Computed values

compound & symmetry & case & functional & remark & net spin moment of the cell [μB] & largest spin moment on one atom [μB] \\
\hline
In4P3Sb & P3m1 & neutral indium-site vacancy (site 3 of 4), supercell of 32 atoms & PBE & doubtful: the moment doesn't fit the electron count, so bands are partly filled on this k-mesh & 1.148 & 0.319 \\
In2CS & P3m1 & neutral indium-site vacancy (4-fold site), supercell of 36 atoms & PBEsol & doubtful: the moment doesn't fit the electron count, so bands are partly filled on this k-mesh & 1.222 & 0.606 \\
MgMnO3 & R-3 & neutral interstitial manganese, supercell of 40 atoms & PBEsol & - & 3.001 & 2.938 \\
Li4PbSe2I2 & P4/mmm & antimony atom occupying a selenium lattice site, doped with 12.5% antimony & PBEsol & - & 1 & 0.186 \\
ScBi2GaO6 & R3 & lead atom occupying a bismuth lattice site (site 1 of 2), sublattice concentration 1/8 & SCAN & - & 1.001 & 0.191 \\
TaNbO5 & Pm & zirconium atom occupying a tantalum lattice site, sublattice concentration 1/4 & PBEsol & doubtful & 0.311 & 0.028 \\
InGa2N3 & Cm & neutral Ga vacancy (site 1 of 4), 24-atom cell & PBEsol & - & 2.959 & 0.542 \\
ScBi2FeO6 & R3 & neutral Fe-on-Bi antisite (site 2 of 2), 30-atom cell & r2SCAN & not the ground state & 20 & 3.900 \\
InAl4N5 & R-3m & neutral interstitial nitrogen, supercell of 40 atoms & PBE & - & 1 & 0.259 \\
In2AsP & P3m1 & Fe substituting for In (next to 1 As and 3 P), 1 in 18 & PBEsol & doubtful: the moment doesn't fit the electron count, so bands are partly filled on this k-mesh & 4.457 & 3.142 \\
Sr2CaO3 & P-3m1 & H substituting for O (next to 3 Ca and 3 Sr), under -2.4% of biaxial strain in the (0001) plane ({111} on the underlying cubic axes), 1 in 12 & HSE06 & doubtful & 0.500 & 0.026 \\
β-MgCl2 & P-3m1 & neutral chlorine-site vacancy, 27-atom simulation cell, +1% equibiaxial strain parallel to (0001) & PBEsol & - & 1 & 0.334 \\